Calculated properties

SrMgAu2Ge2 [P-3m1] by HSE06 → calculated bandgap 0.00 eV
Ba₂PdAu₆Si [R-3m, no. 166] by PBEsol → lowest optical phonon frequency at Γ (imaginary shown as negative) 29.20 cm⁻¹
HfCoGe [P4/nmm, no. 129], neutral V_Ge, vs. pure elements, 24 atoms/cell by TPSS (remark: doubtful: it includes the strain energy of another functional's geometry) → formation energy E_f 3.64 eV
Ga4AlP3As2 [R3m], (11-20) surface, 3.9 Å film by HSE06 → calculated bandgap 2.54 eV
LaRhGeO [P4/nmm], (100) surface, 8.2 Å film by HSE06 (remark: doubtful: it includes the strain energy of another functional's geometry) → surface formation energy 1.30 J m-2
D022 TaPd₃, Ag_Ta, 1 out of 9 by SOGGA11 → electronic density of states near the Fermi level (within about 0.4 eV) 0.458 states/eV per atom
Au₂Cu₂Sn [P4/mbm, no. 127], (100) slab, t_film = 10.4 Å by SG4 → vacuum work function 4.54 eV
Cu₂GeTe₃ [Cm, no. 8] by r2SCAN → lattice parameter along the a axis 7.316 Å, unit-cell edge length b 12.65 Å, lattice parameter c 4.290 Å
Co₁₇Sb [P-6m2, no. 187], far configuration by r2SCAN → electronic density of states near the Fermi level (within about 0.4 eV) 0.860 states/eV per atom, spin polarization ratio near the Fermi energy -67.14 %, largest single-site spin moment (m_max) 1.918 μ_B, defect–defect interaction energy (negative if attractive) 0.122 eV
CaScSe₂ [R-3m, no. 166] by LDA (remark: doubtful: it includes the strain energy of another functional's geometry) → ΔEf -1.90 eV atom⁻¹
Ca₂Cu₆P₅ [I4/mmm, no. 139], neutral V_P (site 3 of 3), vs. pure elements, 26 atoms/cell by LDA (remark: doubtful: it includes the strain energy of another functional's geometry) → formation energy E_f 2.12 eV
YPdGe₂ [C2/m, no. 12], Ni_Pd, 1 out of 8 by HSE06 (remark: doubtful: the cells may differ in a second way, such as a distortion that only some of them made, so their differences needn't come from the stated change) → electronic density of states near the Fermi level (within about 0.4 eV) 0.261 states/eV per atom
LaYAgCu [P4mm, no. 99] by PBEsol → atomic volume 23.0 Å3/atom
CoSb2O3Br2, sheet by PBEsol (remark: not the ground state) → ionization potential 4.92 eV
cubic Laves phase NbCr₂, Pb_Nb, 1 out of 8 by r2SCAN → lattice parameter along the a axis 6.928 Å, average distance from the dopant site to its 16 nearest neighbors 2.908 Å, volumetric strain based on volume per atom 0.614 %
LiUN₂ [I4₁/amd, no. 141], (001) slab, t_film = 11.0 Å by PBEsol+D3(BJ) → calculated bandgap 0.00 eV